Computed values

| Crystal | System | Theory | Remark | Result |
|---|---|---|---|---|
| α-cristobalite SiO2(101) surface with 4.9 single silanol groups per nm² | band of the antisymmetric C-H stretch of CH3 bonded to C (2 modes per cell) at the reacting site after the step O-SiMe3* + ZnEt2 → O-ZnEt* + SiMe3Et (earlier: SiMe3(NMe2) binds at O-H and loses NMe2 as HNMe2), slab model with a cell area of 1.6 nm² | rev-vdW-DF2 | the product may have lower forms | avg. bond length (stretching bonds) 1.102 Å |
| Mo(110) with no preadsorbed species | band of the C-C stretch of CH3 bonded to C (mixed with the C-C stretch of C bonded to three C and Ru; the lower in wavenumber of 2 such; one mode per cell) at the reacting site after the step Ru(dmbd)(CO)3 → Ru(dmbd)(CO)2* + CO* (dmbd = 2,3-dimethylbutadiene), slab model with a cell area of 1.1 nm² | rev-vdW-DF2 | the product may have lower forms | avg. bond length (stretching bonds) 1.503 Å |
| β-Si3N4(0001) with surface densities of 6.0 nm⁻² for NH2 and 6.0 nm⁻² for NH | band of the antisymmetric Si-N stretch of NH bonded to two Si (3 modes per cell) at the reacting site before the step N-H* + HfI4 → N-HfI3* + HI, slab model with a cell area of 1.5 nm² | r²SCAN+rVV10 | - | avg. bond length (stretching bonds) 1.709 Å; Cartesian IFC between the bonded atoms in the bond direction 20.4 eV/Å² |
| hydroxylated monoclinic HfO2(-111), with 2.3 terminal OH and 2.3 bridging OH per nm² | band of the C-H stretch of CH2 bonded to C and Ga (the lower in wavenumber of 2 such; one mode per cell) at the reacting site after the step O-H* + GaEt3 → O-GaEt2* + C2H6, 1.3 nm² cell | r²SCAN+rVV10 | the product may have lower forms | avg. bond length (stretching bonds) 1.104 Å; Cartesian IFC between the bonded atoms in the bond direction 27.0 eV/Å² |
| (111) face of silicon with one OH grafted onto each outermost silicon atom | band of the O-H stretch of OH bonded to Si (5 modes per cell) at the reacting site before the step O-H* + SiMe3(NMe2) → O-SiMe3* + HNMe2, slab model with a cell area of 1.2 nm² | r²SCAN+rVV10 | an idealized termination | avg. bond length (stretching bonds) 0.964 Å; Cartesian IFC between the bonded atoms in the bond direction 48.8 eV/Å² |
| Ru(0001), with a quarter layer of O in hcp hollows (2×2) | band of the antisymmetric In-C stretch of CH3 bonded to In (one mode per cell) at the reacting site after the step InMe3 → InMe2* + Me*, 1.0 nm² cell | r²SCAN+rVV10 | the product may have lower forms | avg. bond length (stretching bonds) 2.130 Å; Cartesian IFC between the bonded atoms in the bond direction 10.6 eV/Å² |